Simulation summary

Calculations on RbFeO2 in I-42d with HSE yield a computed band gap of 4.68 eV. Calculations on Nb4ReRu3 in Im-3m, cubic with GGA-PBE yield a formation energy of -0.20 eV per atom. Calculations on Pb4HgS5 in Amm2 with r²SCAN+rVV10 yield a computed band gap of 0.73 eV. With r²SCAN, we obtain for TiFeCo2 in Fm-3m, cubic a shear modulus of 104 GPa and a Young's modulus of 262 GPa. Calculations on SeO2 in Pm, monoclinic with r²SCAN+rVV10 yield a net magnetic moment of 0.00 μB per atom. With r²SCAN+U+rVV10, we obtain for NaV2F7 in Imma a largest atomic moment of 1.55 μB, a magnetisation of 0.33 T and a lead of parallel spins over the best other order of 1 meV per magnetic atom. With r²SCAN+rVV10, we obtain for K2SnAs2 in Ibam a bulk modulus of 23 GPa. Calculations on LiPt6B in R-3, rhombohedral with r²SCAN yield a bulk modulus of 205 GPa. With r²SCAN, we obtain for RbBi2F7 in C2/m a volume of 17.7 Å³ per atom. Calculations on Pt5TlSi in P4/mmm, tetragonal with r²SCAN yield a net magnetic moment of 0.00 μB per atom. Calculations on Na2Au2In in R-3m, rhombohedral with r²SCAN yield a formation energy of -0.29 eV per atom. Calculations on NaBe(CO3)(OH) in P21, monoclinic with HSE yield a computed least direct gap of 7.53 eV. With r²SCAN, we obtain for CsAuF6 in R-3, rhombohedral a density of 5.19 g/cm³ and a cohesive energy of 2.89 eV/atom. Calculations on V2Pt in P-62m, hexagonal with GGA-PBE yield a volume of 14.4 Å³ per atom. Calculations on K4MgCr2F11 in C2/c, monoclinic with HSE yield a computed band gap of 3.31 eV. Calculations on Cs3(N3)Te in Cm, monoclinic with r²SCAN yield a formation energy of -0.61 eV per atom.